We ran DD-PBE0 on HSE06 geometries on the oxygen-titanium pair (Oᵢ–Ti(Hf)) in polar orthorhombic hafnia (No. 29) (charge +1, spin 1/2, about C1 symmetry, nucleus: O with 3 Hf at 2.05 to 2.13 Å and 1 Ti at 2.70 Å, 2.52 Å from the atom with the most spin) (remark: this charge is never the stable one; the electron may be partly the host's own) and found that its a_iso(¹⁷O) is -7.65 MHz, its A_dip(¹⁷O) (A∥ = A_iso + 2A_dip) is -4.42 MHz, its ¹⁷O CQ is -0.95 MHz and its Voronoi spin population of the atom is 0.024 electrons.
When the vacancy-hafnium pair (V(Al)–Hf(Al)) in sapphire (aluminum oxide) (charge +2, spin 2, about C1 symmetry, nucleus: O with 4 Al at 1.87 to 1.98 Å, 4.84 Å from the atom with the most spin) is calculated with r²SCAN on HSE06 geometries (remark: the ground state is unsure; in a test radical the isotropic part was over 25% off the all-electron value), the a_iso(¹⁷O) is -8.56 MHz and the A_dip(¹⁷O) (A∥ = A_iso + 2A_dip) is -6.25 MHz.
When the vacancy-magnesium pair (V(O)–Mg(Zr)) in monoclinic zirconium dioxide (charge -1, spin 1/2, on the O site with 3 Zr at a mean 2.09 Å, about C1 symmetry, nucleus: O with 3 Zr at 2.09 to 2.24 Å and 1 Mg at 2.36 Å, 4.46 Å from the atom with the most spin) is calculated with PBEsol on HSE06 geometries, the a_iso(¹⁷O) is -8.16 MHz, the A_dip(¹⁷O) (A∥ = A_iso + 2A_dip) is -3.72 MHz, the ¹⁷O CQ is 1.22 MHz and the Voronoi spin population of the atom is 0.047 electrons.
We ran HSE06 on the vacancy-beryllium pair (V(O)–Be(Ga)) in monoclinic gallium(III) oxide (charge 0, spin 1/2, on the Ga site with 4 O at a mean 1.84 Å and the O site with 3 Ga at a mean 1.91 Å, about Cs symmetry, nucleus: O with 4 Ga at 1.88 to 2.07 Å, 2.06 Å from the atom with the most spin) (remark: this charge is never the stable one) and found that its a_iso(¹⁷O) is -144 MHz, its A_dip(¹⁷O) (A∥ = A_iso + 2A_dip) is -9.64 MHz, its ¹⁷O CQ is -2.54 MHz, its quadrupole asymmetry parameter is 0.16, its Voronoi spin population of the atom is 0.077 electrons and its Ns↑ − Ns↓ in the atom's PAW sphere is 0.016 electrons.